Relaxed structures from a DFT study of these cases:
- an O vacancy with added N near the interface of monoclinic HfO2(001) on amorphous SiO2
- an O vacancy near the interface of monoclinic HfO2(001) on amorphous SiO2

They can include metastable forms and reference structures, such as a clean host or a free molecule. Learned potentials proposed many of the starting structures, and made any amorphous part.

A periodic cell (Hf50NO177Si39, charge -1), relaxed in r2SCAN:
267
Lattice="11.4649 0 0 0.1224 11.5557 0 0 0 26.6217" pbc="T T T"
O 10.507 1.871 0.134
O 0.562 4.106 0.07
O 2.895 8.656 0.117
O 7.957 8.85 0.125
O 3.462 11.333 0.1
O 1.166 6.763 0.203
O 6.179 4.167 0.298
O 2.787 2.312 0.513
O 0.605 9.35 0.524
O 7.469 0.289 0.618
O 9.683 5.326 0.556
Hf 5.7 11.422 0.691
O 5.46 7.028 0.808
Hf 3.545 6.799 1.012
Hf 10.016 9.046 1.002
Hf 7.777 4.521 1.247
Hf 0.798 2.262 1.251
Hf 9.136 0.813 1.422
Hf 4.749 3.205 1.383
Hf 0.16 5.613 1.605
Hf 2.431 10.121 1.575
Hf 6.843 8.013 1.7
O 1.229 0.351 1.806
O 8.343 2.725 1.819
O 3.636 4.901 1.76
O 5.883 9.761 1.9
O 10.665 7.389 2.02
O 5.497 1.471 2.355
O 10.155 10.721 2.417
O 7.778 6.193 2.472
O 0.939 3.807 2.558
O 3.324 8.395 2.591
O 8.642 8.7 2.734
O 10.846 1.773 2.775
O 6.322 4.05 2.823
O 1.74 6.315 2.804
O 3.885 10.994 2.795
O 3.555 2.868 3.228
O 8.16 0.593 3.285
O 10.37 5.155 3.258
O 1.263 9.762 3.277
O 5.934 7.625 3.525
Hf 0.249 0.034 3.69
Hf 7.178 2.336 3.701
Hf 2.656 4.646 3.711
Hf 9.534 7.013 3.738
Hf 4.877 9.393 3.776
Hf 4.003 1.085 4.045
Hf 8.704 10.341 4.119
Hf 10.897 3.387 4.186
Hf 6.359 5.72 4.187
Hf 1.813 7.972 4.155
O 1.975 0.767 4.469
O 8.892 3.056 4.528
O 4.357 5.437 4.459
O 6.693 10.082 4.464
O 11.271 7.598 4.583
O 5.896 1.356 5.033
O 1.348 3.671 5.106
O 8.264 5.97 5.127
O 10.586 10.593 5.069
O 3.684 8.293 5.169
O 11.203 1.51 5.388
O 6.639 3.818 5.385
O 2.097 6.119 5.407
O 8.995 8.438 5.376
O 4.418 10.766 5.375
O 3.627 2.095 5.886
O 1.407 9.058 5.927
O 8.324 11.364 5.925
O 10.53 4.426 5.971
O 5.994 6.622 6.056
Hf 1.643 1.768 6.335
Hf 6.327 11.014 6.32
Hf 8.513 4.079 6.374
Hf 3.964 6.397 6.38
Hf 10.891 8.674 6.37
Hf 5.347 2.78 6.725
Hf 9.944 0.456 6.763
Hf 0.809 5.094 6.8
Hf 7.741 7.388 6.8
Hf 3.154 9.701 6.781
O 4.377 4.554 7.099
O 6.77 9.18 7.094
O 9.038 2.291 7.183
O 11.374 6.901 7.241
O 2.295 11.548 7.203
O 6.246 1.093 7.659
O 1.683 3.388 7.698
O 10.935 10.321 7.674
O 8.62 5.684 7.78
O 4.042 8.005 7.75
O 0.161 1.294 8.026
O 7.043 3.657 7.989
O 2.484 5.969 8.023
O 9.399 8.232 8.02
O 4.835 10.557 7.972
O 8.821 0.108 8.512
O 4.26 2.436 8.517
O 2.033 9.336 8.519
O 11.195 4.731 8.634
O 6.715 7.096 8.648
Hf 7.92 1.915 8.955
Hf 3.362 4.259 8.969
Hf 5.732 8.87 8.954
Hf 1.197 11.167 9.004
Hf 10.287 6.554 9.075
Hf 4.737 0.64 9.348
Hf 0.201 2.911 9.423
Hf 7.155 5.26 9.43
Hf 2.529 7.596 9.446
Hf 9.435 9.88 9.37
O 5.135 5.022 9.742
O 7.461 9.523 9.758
O 9.667 2.393 9.941
O 0.59 7.137 9.923
O 2.822 0.015 10.027
O 11.315 10.176 10.219
O 6.581 0.926 10.255
O 2.039 3.296 10.268
O 4.45 7.857 10.339
O 9.027 5.425 10.426
O 7.36 3.39 10.538
O 2.886 5.688 10.592
O 5.251 10.288 10.574
O 0.614 1.046 10.655
O 9.781 7.946 10.684
O 4.303 1.757 11.027
O 9.025 11.031 11.099
O 2.121 8.949 11.152
O 11.251 3.88 11.268
O 6.771 6.288 11.408
Hf 4.767 6.05 11.543
Hf 9.208 3.645 11.599
Hf 0.153 8.299 11.724
Hf 7.137 10.434 11.659
Hf 10.681 0.033 11.846
Hf 2.517 1.148 11.837
Hf 6.063 2.291 11.891
Hf 3.892 9.536 11.895
Hf 1.558 4.631 11.952
O 5.116 4.174 12.312
Hf 8.501 7.032 12.347
O 7.902 8.844 12.409
O 1.494 6.868 12.505
O 10.995 9.871 12.723
O 7.151 0.636 12.815
O 2.604 3.038 12.807
O 9.673 1.54 12.909
O 3.989 7.707 12.94
O 7.707 3.035 13.041
N 3.579 11.297 12.979
O 9.392 4.951 13.099
O 0.832 0.51 13.184
O 3.316 5.373 13.192
O 10.54 7.078 13.163
O 5.658 9.95 13.192
O 4.917 2.16 13.537
Si 4.06 3.553 13.485
Si 2.727 6.854 13.544
Si 8.213 1.602 13.621
O 0.53 4.792 13.641
Si 10.643 5.585 13.928
O 1.592 9.553 14.235
Si 4.803 10.945 14.174
O 8.049 6.908 14.315
Si 0.962 11.082 14.463
O 3.951 3.952 15.037
O 5.656 0.276 15.129
O 2.263 7.19 15.057
O 8.003 1.433 15.213
O 10.942 10.922 15.151
O 4.086 10.103 15.396
O 10.443 5.402 15.53
Si 1.466 8.527 15.513
O 8.854 9.147 15.522
O 1.826 0.114 15.626
Si 8.155 7.666 15.71
O 11.342 8.383 15.744
Si 6.594 1.203 16.035
Si 10.323 9.648 15.956
O 5.88 2.618 16.37
Si 4.492 3.441 16.448
O 6.687 7.805 16.358
Si 2.95 10.637 16.406
O 2.114 9.283 16.803
O 8.97 6.91 16.927
Si 10.198 5.875 17.049
O 3.315 2.546 17.113
O 4.745 4.816 17.244
O 6.955 0.541 17.472
O 10.294 10.068 17.503
O 11.525 6.605 17.632
O 4.488 7.491 17.608
Si 5.96 8.17 17.732
O 3.483 11.473 17.678
O 6.053 9.759 17.894
Si 4.083 5.995 18.105
Si 2.959 1.413 18.192
O 9.928 4.685 18.165
O 2.492 5.876 18.166
O 1.386 1.447 18.556
Si 6.867 10.957 18.603
Si 1.101 6.326 18.824
Si 9.958 10.442 19.019
O 6.585 7.587 19.132
O 8.339 10.549 19.191
O 10.575 0.272 19.396
O 3.886 1.701 19.484
Si 10.609 4.311 19.617
O 4.722 5.776 19.571
Si 0.262 1.352 19.722
O 0.536 5.125 19.742
O 1.269 7.653 19.71
O 10.938 2.75 19.799
O 5.903 11.398 19.827
O 10.623 9.3 19.977
Si 6.066 6.449 20.147
O 7.283 5.414 20.342
O 1.702 10.098 20.42
Si 4.714 0.812 20.548
Si 0.63 8.875 20.522
O 9.698 4.737 20.888
O 1.05 0.976 21.114
O 3.571 0.026 21.43
O 5.654 1.799 21.401
Si 8.255 4.944 21.545
Si 2.099 11.242 21.512
O 5.577 6.915 21.635
O 5.186 4.269 22.043
O 7.675 3.523 22.12
O 0.5 8.473 22.092
Si 6.149 2.999 22.333
Si 5.053 5.766 22.657
O 8.276 6.102 22.71
O 1.678 10.636 22.98
O 3.557 5.922 23.177
Si 0.735 9.357 23.423
O 5.996 2.411 23.843
O 6.009 5.826 23.963
Si 7.417 6.58 24.024
O 10.775 9.84 23.988
O 7.169 8.157 24.263
O 10.113 0.732 24.36
O 11.254 3 24.44
O 1.723 4.692 24.365
O 8.279 10.429 24.518
O 3.497 1.434 24.591
Si 3.226 5.197 24.6
O 1.362 8.454 24.609
O 10.734 5.523 24.775
Si 9.802 10.793 24.831
Si 4.784 2.421 24.888
O 4.148 3.896 24.925
Si 0.352 4.376 25.084
Si 11.095 1.629 25.234
O 8.179 6.024 25.347
Si 7.289 9.409 25.309
O 1.119 1.055 25.688
O 5.952 10.188 25.731
O 3.453 6.208 25.778
Si 9.721 6.239 25.806
Si 2.752 1.096 25.993
O 10.158 7.755 26.017
Si 1.395 8.249 26.208
O 5.219 1.836 26.355
O 9.977 10.796 26.447

A periodic cell (Hf50NO177Si39, charge +2, net moment 1 μB), relaxed in r2SCAN:
267
Lattice="11.4649 0 0 0.1224 11.5557 0 0 0 26.6217" pbc="T T T"
O 10.506 1.839 0.111
O 0.527 4.08 0.065
O 2.928 8.635 0.124
O 7.971 8.831 0.094
O 3.469 11.328 0.084
O 1.203 6.735 0.25
O 6.21 4.147 0.29
O 2.824 2.306 0.503
O 9.673 5.334 0.51
O 0.635 9.325 0.534
O 7.495 0.274 0.601
Hf 5.729 11.411 0.622
O 5.5 7.012 0.778
Hf 3.588 6.784 0.995
Hf 10.037 9.03 0.97
Hf 0.812 2.252 1.206
Hf 7.807 4.515 1.231
Hf 4.766 3.19 1.333
Hf 9.161 0.798 1.391
Hf 2.455 10.119 1.549
Hf 0.161 5.592 1.577
Hf 6.867 8.016 1.661
O 1.233 0.332 1.777
O 8.363 2.716 1.821
O 3.675 4.897 1.776
O 5.896 9.759 1.884
O 10.682 7.378 2.02
O 5.523 1.481 2.342
O 10.18 10.718 2.418
O 0.962 3.797 2.541
O 7.799 6.2 2.458
O 3.343 8.388 2.597
O 10.862 1.777 2.74
O 8.66 8.703 2.728
O 6.353 4.06 2.819
O 1.737 6.298 2.823
O 3.897 10.997 2.788
O 3.593 2.87 3.222
O 10.353 5.135 3.228
O 8.173 0.581 3.272
O 1.293 9.763 3.285
O 5.945 7.622 3.501
Hf 0.271 0.033 3.64
Hf 7.202 2.331 3.659
Hf 2.691 4.641 3.675
Hf 9.551 7.005 3.701
Hf 4.899 9.39 3.735
Hf 4.035 1.087 4.004
Hf 10.92 3.384 4.133
Hf 6.379 5.728 4.145
Hf 1.831 7.962 4.12
Hf 8.736 10.342 4.085
O 1.996 0.83 4.407
O 8.916 3.041 4.538
O 4.38 5.445 4.474
O 6.724 10.066 4.472
O 11.285 7.581 4.592
O 5.923 1.359 5.035
O 1.363 3.675 5.092
O 8.274 5.972 5.108
O 10.612 10.585 5.066
O 3.71 8.291 5.171
O 11.207 1.51 5.333
O 6.663 3.832 5.381
O 2.123 6.126 5.417
O 9.016 8.439 5.392
O 4.439 10.763 5.356
O 3.662 2.096 5.906
O 10.561 4.468 5.936
O 1.436 9.02 5.933
O 8.35 11.398 5.916
O 6.023 6.662 6.049
Hf 1.66 1.792 6.248
Hf 8.553 4.114 6.316
Hf 3.997 6.435 6.345
Hf 10.927 8.687 6.332
Hf 6.357 11.026 6.27
Hf 9.976 0.47 6.699
Hf 5.386 2.804 6.684
Hf 0.831 5.129 6.745
Hf 3.18 9.706 6.731
Hf 7.758 7.414 6.761
O 2.197 11.49 7.032
O 4.433 4.596 7.11
O 6.819 9.214 7.13
O 9.136 2.341 7.226
O 11.421 6.944 7.285
O 6.317 1.125 7.671
O 1.705 3.437 7.688
O 8.644 5.739 7.738
O 10.961 10.344 7.666
O 4.082 8.026 7.784
O 0.176 1.354 7.928
O 4.873 10.595 7.937
O 7.107 3.688 7.971
O 2.51 6.008 8.034
O 9.43 8.259 8.085
O 8.884 0.129 8.523
O 4.368 2.508 8.545
O 2.078 9.359 8.54
O 11.176 4.778 8.604
O 6.732 7.125 8.674
Hf 1.173 11.176 8.847
Hf 8.004 1.94 8.909
Hf 3.422 4.31 8.913
Hf 5.754 8.896 8.936
Hf 10.337 6.612 9.066
Hf 4.854 0.671 9.252
Hf 0.211 2.962 9.293
Hf 7.204 5.286 9.336
Hf 2.58 7.608 9.442
Hf 9.448 9.896 9.37
O 2.832 0.331 9.615
O 5.202 5.027 9.792
O 7.466 9.586 9.807
O 0.602 7.162 10.047
O 9.71 2.308 10.103
O 2.079 3.284 10.217
O 11.323 10.254 10.247
O 6.722 0.917 10.283
O 9.051 5.47 10.311
O 4.481 7.858 10.411
O 0.573 1.161 10.461
O 7.41 3.436 10.514
O 2.942 5.67 10.597
O 5.19 10.318 10.554
O 9.803 8.031 10.884
O 4.49 1.678 11.055
O 9.028 11.052 11.139
O 11.316 3.951 11.205
O 2.155 8.917 11.158
Hf 2.489 1.469 11.303
Hf 9.281 3.86 11.513
O 6.858 6.289 11.542
Hf 10.618 0.26 11.642
Hf 4.875 6.005 11.551
Hf 7.083 10.561 11.642
Hf 6.29 2.281 11.831
Hf 0.243 8.288 11.809
Hf 3.9 9.503 11.924
Hf 1.602 4.688 11.957
O 5.244 4.021 12.418
N 2.735 11.2 12.421
Hf 8.461 7.204 12.538
O 7.546 8.933 12.545
O 1.613 6.821 12.55
O 1.462 0.279 12.687
O 2.685 3.042 12.726
O 11.096 10.185 12.77
O 7.261 0.667 12.94
O 8.003 2.963 12.959
O 4.082 7.743 12.999
O 9.433 5.125 13.06
O 5.238 10.736 13.102
O 3.474 5.34 13.208
O 9.885 1.234 13.264
O 10.615 7.21 13.323
O 4.965 1.909 13.549
Si 4.095 3.454 13.487
O 0.536 4.818 13.609
Si 2.868 6.808 13.586
Si 8.38 1.583 13.763
Si 10.686 5.653 13.985
O 1.231 9.015 14.09
Si 4.871 0.367 14.204
Si 0.171 10.275 14.305
O 8.089 6.968 14.475
O 3.381 0.322 14.798
O 3.928 3.668 15.04
O 2.522 7.079 15.138
O 10.318 9.937 15.143
O 0.996 11.348 15.199
O 8.038 1.673 15.342
O 5.876 0.295 15.448
O 10.536 5.39 15.572
Si 1.796 8.463 15.557
Si 2.494 11.208 15.85
O 2.818 9.615 16.025
Si 8.079 7.126 16.077
Si 6.72 1.386 16.306
O 6.622 7.6 16.534
O 0.481 8.393 16.467
Si 10.467 9.126 16.545
O 5.848 2.74 16.562
Si 4.445 3.577 16.562
O 9.185 8.197 16.601
O 4.577 5.116 17.005
O 8.484 5.807 16.957
Si 10.043 5.394 17.138
O 2.53 0.332 17.268
O 3.264 2.87 17.398
O 4.327 7.726 17.612
O 7.081 0.715 17.72
O 10.516 10.168 17.741
Si 5.864 8.271 17.785
O 6.203 9.848 17.76
O 11.04 6.455 17.868
O 2.267 6.081 17.98
Si 3.879 6.198 17.997
Si 2.726 1.607 18.242
O 10.133 4.109 18.152
Si 6.95 10.967 18.68
Si 0.89 6.304 18.818
O 1.278 1.862 18.88
O 6.36 7.75 19.241
Si 10.024 10.52 19.239
O 3.85 1.293 19.33
O 8.405 10.549 19.265
O 4.52 5.861 19.441
O 10.6 0.361 19.612
Si 10.637 4.188 19.735
O 1.08 7.654 19.656
O 0.568 5.027 19.755
O 5.945 11.227 19.914
Si 0.254 1.431 20.066
Si 5.85 6.496 20.119
O 7.074 5.459 20.241
O 10.602 9.378 20.228
O 10.886 2.757 20.412
Si 4.714 0.668 20.536
O 1.739 10.025 20.504
Si 0.62 8.842 20.619
O 9.556 4.919 20.684
O 5.581 1.832 21.23
O 1.135 0.892 21.323
Si 8.122 5.008 21.392
O 3.761 11.485 21.519
O 5.373 6.904 21.613
Si 2.175 11.134 21.625
O 7.6 3.556 21.958
O 5.097 4.254 22.009
Si 6.092 2.992 22.213
O 0.572 8.349 22.157
O 8.176 6.141 22.578
Si 4.97 5.737 22.657
O 1.77 10.503 23.08
O 3.49 5.875 23.218
Si 0.785 9.249 23.476
O 5.974 2.356 23.714
O 5.98 5.816 23.921
Si 7.389 6.575 23.942
O 10.828 9.765 24.018
O 7.144 8.146 24.223
O 10.161 0.671 24.324
O 11.169 2.997 24.428
O 1.755 4.529 24.408
O 8.319 10.392 24.493
O 3.51 1.41 24.562
Si 3.227 5.115 24.625
O 1.387 8.327 24.646
Si 4.819 2.377 24.823
O 10.8 5.551 24.753
Si 9.843 10.744 24.812
O 4.213 3.86 24.94
Si 0.338 4.34 25.067
Si 11.088 1.612 25.203
O 8.216 6.017 25.228
Si 7.307 9.384 25.264
O 1.134 1.106 25.687
Si 9.731 6.237 25.746
O 5.978 10.177 25.697
O 3.444 6.129 25.808
Si 2.772 1.097 25.967
O 10.179 7.744 26.016
Si 1.425 8.208 26.237
O 5.265 1.802 26.3
O 9.999 10.773 26.438

A periodic cell (Hf50NO177Si39, charge +4, net moment 1 μB), relaxed in r2SCAN:
267
Lattice="11.4649 0 0 0.1224 11.5557 0 0 0 26.6217" pbc="T T T"
O 10.503 1.861 0.082
O 0.535 4.11 0.057
O 2.938 8.671 0.115
O 7.942 8.862 0.121
O 6.004 4.167 0.182
O 1.256 6.756 0.241
O 3.499 11.355 0.155
O 2.782 2.305 0.535
O 0.617 9.319 0.507
O 7.44 0.306 0.629
O 9.609 5.295 0.573
Hf 5.691 11.376 0.664
O 5.583 6.813 0.826
Hf 3.614 6.787 0.897
Hf 10.016 9.027 0.952
Hf 0.76 2.26 1.221
Hf 7.72 4.559 1.194
Hf 9.137 0.809 1.371
Hf 4.578 3.171 1.458
Hf 0.147 5.617 1.581
Hf 2.411 10.103 1.578
O 8.261 2.769 1.738
Hf 6.855 8.006 1.685
O 1.204 0.341 1.806
O 3.548 4.927 1.767
O 5.809 9.709 1.858
O 10.648 7.384 2.022
O 5.422 1.464 2.389
O 10.119 10.72 2.41
O 7.78 6.157 2.484
O 0.905 3.79 2.555
O 3.293 8.345 2.593
O 10.791 1.775 2.733
O 8.61 8.687 2.726
O 6.245 4.072 2.755
O 3.841 10.959 2.845
O 1.619 6.288 2.9
O 8.137 0.616 3.27
O 3.491 2.862 3.268
O 10.347 5.152 3.259
O 1.234 9.749 3.287
O 5.922 7.611 3.516
Hf 7.111 2.33 3.647
Hf 0.206 0.023 3.651
Hf 2.587 4.662 3.733
Hf 9.513 6.993 3.714
Hf 4.831 9.352 3.771
Hf 3.961 1.052 4.06
Hf 10.851 3.382 4.143
Hf 1.772 7.959 4.147
Hf 8.663 10.345 4.077
Hf 6.31 5.709 4.162
O 6.645 10.093 4.44
O 1.929 0.775 4.47
O 8.83 3.09 4.476
O 4.31 5.433 4.486
O 11.23 7.588 4.612
O 5.86 1.347 5.045
O 1.297 3.66 5.126
O 8.211 5.959 5.127
O 10.543 10.573 5.068
O 3.649 8.27 5.198
O 11.14 1.497 5.349
O 6.567 3.804 5.359
O 8.942 8.427 5.383
O 4.373 10.74 5.407
O 2.065 6.106 5.467
O 3.59 2.061 5.948
O 8.278 11.337 5.925
O 10.489 4.416 5.975
O 1.371 9.035 5.961
O 5.959 6.606 6.076
Hf 1.586 1.763 6.295
Hf 8.47 4.089 6.307
Hf 10.849 8.672 6.347
Hf 6.288 11.014 6.289
Hf 3.94 6.39 6.388
Hf 9.901 0.444 6.702
Hf 5.313 2.777 6.714
Hf 0.756 5.099 6.785
Hf 7.706 7.391 6.764
Hf 3.106 9.687 6.778
O 8.963 2.264 7.117
O 4.319 4.534 7.148
O 6.689 9.166 7.099
O 2.187 11.502 7.162
O 11.346 6.918 7.285
O 6.187 1.086 7.674
O 1.645 3.399 7.734
O 10.897 10.322 7.695
O 8.594 5.702 7.771
O 4.005 7.995 7.812
O 0.094 1.319 7.969
O 7.017 3.67 7.962
O 9.347 8.246 8.047
O 4.776 10.568 8.026
O 2.449 5.973 8.104
O 8.817 0.117 8.531
O 4.27 2.446 8.646
O 11.155 4.758 8.643
O 2.003 9.326 8.598
O 6.683 7.101 8.691
Hf 7.891 1.897 8.864
Hf 5.702 8.868 8.93
Hf 1.078 11.15 8.924
Hf 3.303 4.234 8.971
Hf 10.259 6.575 9.07
Hf 0.093 2.918 9.332
Hf 4.681 0.611 9.35
Hf 7.167 5.259 9.356
Hf 9.398 9.874 9.366
Hf 2.493 7.577 9.454
O 7.386 9.634 9.728
O 5.128 4.981 9.762
O 2.688 0.223 9.897
O 9.585 2.497 9.862
O 0.584 7.095 10.017
O 6.545 0.927 10.264
O 1.973 3.169 10.314
O 11.273 10.154 10.271
O 8.996 5.417 10.405
O 4.442 7.805 10.447
O 7.299 3.378 10.519
O 0.384 1.061 10.587
O 2.884 5.576 10.716
O 9.742 7.967 10.726
O 5.135 10.27 10.667
O 11.191 3.889 11.244
O 8.963 11.004 11.165
O 4.291 1.597 11.291
O 2.155 8.949 11.283
Hf 2.212 1.412 11.52
Hf 4.835 5.955 11.498
O 6.783 6.162 11.456
Hf 9.166 3.674 11.586
Hf 7.073 10.476 11.632
Hf 6.12 2.325 11.757
Hf 0.135 8.274 11.778
Hf 10.735 11.521 11.897
Hf 1.382 4.691 11.975
Hf 3.955 9.253 11.972
O 7.606 8.781 12.317
O 4.941 4.005 12.444
Hf 8.484 7.052 12.351
O 1.541 6.822 12.617
N 3.474 11.451 12.711
O 2.471 3.063 12.831
O 10.977 9.83 12.793
O 6.997 0.707 12.878
O 9.575 1.565 12.851
O 4.053 7.474 13.027
O 0.948 0.501 13.099
O 7.58 3.061 13.051
O 9.314 4.945 13.113
O 10.541 7.032 13.117
O 5.506 9.993 13.34
Si 8.155 1.651 13.649
Si 3.752 3.761 13.55
O 3.859 0.384 13.739
O 0.419 4.755 13.666
O 3.178 5.256 13.737
Si 2.716 6.809 13.72
Si 10.547 5.581 13.986
O 8.187 7.018 14.317
O 1.729 9.68 14.264
Si 1.044 11.194 14.494
Si 5.127 10.834 14.64
O 4.292 3.025 14.825
O 11.015 11.076 15.121
O 2.285 7.321 15.171
O 8.119 1.523 15.252
O 5.898 0.332 15.38
O 8.894 9.314 15.455
O 1.945 0.23 15.621
O 10.391 5.446 15.575
Si 1.477 8.663 15.573
Si 8.261 7.804 15.715
O 11.352 8.539 15.686
O 4.153 10.114 15.66
Si 10.347 9.812 15.952
Si 6.857 1.298 16.288
O 6.762 7.927 16.275
Si 4.618 3.35 16.407
O 6.085 2.686 16.597
O 4.547 4.951 16.579
Si 2.94 10.757 16.569
O 9.101 7.104 16.936
O 2.045 9.437 16.882
Si 10.266 5.986 17.108
O 3.465 2.63 17.253
O 4.583 7.533 17.498
O 10.304 10.242 17.479
O 0.211 6.651 17.569
O 7.22 0.583 17.661
Si 6.056 8.217 17.695
O 3.394 0.027 17.794
Si 4.195 5.98 17.814
O 6.205 9.807 17.896
O 2.636 5.893 18.142
O 9.971 4.835 18.24
Si 3.057 1.53 18.365
O 1.482 1.586 18.66
Si 7.005 10.941 18.739
Si 1.242 6.361 18.794
O 5.114 5.454 19.034
O 6.685 7.547 19.032
Si 10.068 10.492 19.059
O 8.458 10.512 19.326
O 10.679 0.321 19.438
O 4.026 1.751 19.621
Si 10.697 4.395 19.669
O 0.649 5.174 19.708
O 1.432 7.691 19.669
Si 0.328 1.432 19.806
O 10.983 2.821 19.833
Si 6.174 6.298 19.924
O 10.784 9.3 19.889
O 5.954 11.355 19.884
O 7.435 5.403 20.322
O 1.812 10.141 20.448
Si 0.769 8.892 20.501
Si 4.823 0.794 20.665
O 9.834 4.818 20.973
O 1.12 1.016 21.182
O 5.403 6.746 21.291
O 3.642 0.051 21.524
O 5.839 1.698 21.518
Si 8.361 4.983 21.577
Si 2.166 11.271 21.57
O 5.208 4.174 21.945
O 0.576 8.482 22.064
O 7.756 3.577 22.168
Si 6.249 3 22.353
Si 5.009 5.699 22.457
O 8.323 6.155 22.731
O 3.524 5.871 23.023
O 1.707 10.644 23.023
Si 0.776 9.342 23.413
O 5.963 5.873 23.764
O 6.06 2.527 23.907
Si 7.375 6.58 23.986
O 10.809 9.789 24.012
O 10.159 0.704 24.321
O 7.144 8.15 24.273
O 11.363 2.974 24.401
O 1.652 4.896 24.38
Si 3.203 5.263 24.489
O 8.299 10.421 24.503
O 1.394 8.417 24.601
O 3.607 1.4 24.663
O 4.032 3.91 24.844
O 10.607 5.435 24.774
Si 9.829 10.774 24.8
Si 4.803 2.514 24.883
Si 0.327 4.388 25.06
Si 11.13 1.613 25.185
Si 7.296 9.413 25.278
O 8.06 5.986 25.369
O 1.146 1.041 25.701
O 3.551 6.275 25.663
O 5.958 10.2 25.711
Si 9.625 6.184 25.794
Si 2.764 1.085 26.003
O 10.116 7.681 26.037
Si 1.441 8.235 26.192
O 5.281 2.013 26.401
O 9.97 10.795 26.437
